DFT results

According to HSE06, a silver interstitial in 4H-carborundum (4H polytype, charge 0, spin 1/2, about Cs symmetry, nucleus: Si with 4 C at 1.85 to 1.91 Å and 1 Si at 2.44 Å, 2.44 Å from the atom with the most spin) (remark: this charge is never the stable one; the isotropic part lacks core polarization) has a ²⁹Si isotropic hyperfine coupling constant of -24.4 MHz and an anisotropic part b of the silicon-29 hyperfine interaction (where A∥ = a + 2b) of -0.65 MHz.